Simulation summary

According to DFT (PBE), HfTiSi$_{2}$ in Cmmm has a DOS within ~0.2 eV of E$_{F}$ of 0.537 states/eV per atom and an average band velocity magnitude at E$_{F}$ of 3.901 10⁵ m/s.